{"formula": "rhombohedral S", "sg": "R-3", "xc": "r2SCAN+D3(BJ)", "effective mass of electrons [m_e]": 0.97}
{"formula": "Fe5Pb", "sg": "Cmmm", "xc": "PBEsol+DMFT", "maximum long-time d-shell magnetic moment in the paramagnetic phase [Bohr magnetons]": 2.212, "maximum instantaneous local moment of a d shell [Bohr magnetons]": 2.558}
{"formula": "LaCoAl2", "sg": "Cmcm", "xc": "PBE", "largest local magnetic moment (spin contribution) [Bohr magnetons]": 0.000}
{"formula": "cubic Pd3In", "sg": "Fm-3m, #225", "case": "lattice fixed to that of Pd3Al", "xc": "HSE06", "calculated bandgap [eV]": 0.00}
{"formula": "orthorhombic ZnHg3Se2Te2", "sg": "Cmm2, #35", "xc": "PBEsol", "remark": "without LO-TO splitting", "maximum zone-center phonon frequency (no LO-TO splitting) [cm-1]": 192}
{"formula": "monoclinic C6H4BBrO2", "sg": "C2/c, #15", "case": "-2.25% biaxial strain parallel to (001)", "xc": "HSE06+D3", "calculated direct gap E_g,dir [eV]": 4.848}
{"formula": "CsNaOsO4", "sg": "I-4", "case": "+2% uniaxial strain along [001]", "xc": "r2SCAN", "effective mass of electrons [m_e]": 4.57}
{"formula": "Ag2Zn2AlGaSe6", "sg": "P1", "case": "-3% uniaxial strain along [010]", "xc": "HSE06", "calculated bandgap [eV]": 1.30}
{"formula": "SrGaSiH", "sg": "P3m1", "xc": "PBEsol", "remark": "without LO-TO splitting", "maximum zone-center phonon frequency (no LO-TO splitting) [cm-1]": 1108}
{"formula": "monoclinic CaMg5Se6", "sg": "C2/m, #12", "xc": "HSEsol", "effective mass of electrons [m_e]": 0.34}
{"formula": "monoclinic FeCo3B4", "sg": "Pm, #6", "case": "ε_[010] = -2.25%, uniaxial", "xc": "PBEsol+SOC", "DOS within ~0.2 eV of E_F [states/eV per atom]": 0.547, "largest local magnetic moment (spin contribution) [Bohr magnetons]": 0.896, "maximum absolute site-resolved orbital moment m_orb [Bohr magnetons]": 0.007}
{"formula": "orthorhombic Li2HgGeS2Se2", "sg": "Fmm2, #42", "case": "+1% biaxial strain parallel to (001)", "xc": "CHGNet 0.3.0 (machine-learned potential)", "E_strained − E_unstrained [meV atom⁻¹]": 0.290, "average in-plane stress (tensile positive) [GPa]": 0.196}
{"formula": "orthorhombic Mg2AsN3", "sg": "Cmc21, #36", "case": "+3.38% shear deformation between [100] and [001]", "xc": "HSE06+BSE", "reflectance at 589 nm [%]": 15.12, "n(589 nm)": 2.272}
{"formula": "chalcopyrite AgAlSe2", "sg": "I-42d", "measured": "band gap 2.55 eV (chalcopyrite)", "xc": "PBEsol", "calculated direct gap E_g,dir [eV]": 1.079}
{"formula": "2H-WTe2", "case": "pressurized to 4 GPa", "xc": "rev-vdW-DF2", "calculated direct gap E_g,dir [eV]": 0.968}
{"formula": "orthorhombic TaAu2", "sg": "Cmmm, #65", "case": "lattice fixed to that of TaRh2", "xc": "v2-sregTM", "DOS within ~0.2 eV of E_F [states/eV per atom]": 0.849}